Computed values

Task: estimate the r²SCAN+rVV10 result for KAcS2 (space group P63/mmc).
Answer: ΔEf -2.18 eV per atom

Q: What does r²SCAN+U+rVV10 give for Cs₂HgMnCl₆ (space group #225)?
A: The effective mass of electrons is 0.32 m₀.